First-principles data

silicon-doped Hf0.5Zr0.5O2 in the polar Pca2_1 phase, Si on 6.25% of cation sites, (001) film, ε_xx = ε_yy = -2%, single SQS cell (Hf15Zr15Si2O64) by DFT (LDA) (remark: not checked against measurements) => average clamped static dielectric constant 24.3, κ along the surface normal of the film (static, fixed strain) 28.8, direction-averaged optical permittivity 5.25, static dielectric tensor component ε_11 at fixed strain, with 1 along the long axis a 18.8, strain-clamped static dielectric constant ε_bb 25.2, static dielectric constant parallel to the polarization axis c at constant strain 28.8
2H-WSe2 [P63/mmc], Si on Se's site by G0W0@r²SCAN + r²SCAN+rVV10 relaxation energies (remark: a charge may not be stable; not converged with the cell's size; not checked against measurements) => (-1/-2) charge transition level above the VBM 1.37 eV
β-Si3N4 [P6_3/m], Pt_i migration, path: the lowest for long-range travel along one line, charge 0 by DFT (r2SCAN) (remark: not checked against measurements) => lowest eigenvalue of the saddle-point elastic dipole tensor relative to the orientation-averaged ground state (positive for lattice expansion) -7.8 eV, ΔP_2 (ΔP_1 ≤ ΔP_2 ≤ ΔP_3), principal values of the saddle-point elastic dipole minus the orientation-averaged ground-state dipole, positive = expansive -0.7 eV, max. principal value of the migration dipole tensor, transition state minus orientational average of the ground state (> 0 for expansion) 7.3 eV
isolated F⁰–Se⁰ atom pair, lowest state identified, atoms colliding head-on, vs. initial relative kinetic energy by scalar-relativistic CCSD(T) (remark: not checked against measurements) => distance of closest approach at 1000 eV 0.4245 Å, distance of closest approach at 3000 eV 0.2773 Å